Simulation summary

formula & space group & functional & remark & mixing energy relative to CaGa$_{2}$S$_{4}$ and CaGa$_{2}$Se$_{4}$ in the Cccm structure [meV per atom] \\
\hline
Ca2Ga4Se3S5 & Pm & hybrid DFT (HSE06) & doubtful: it includes the strain energy of another functional's geometry & 6.170 \\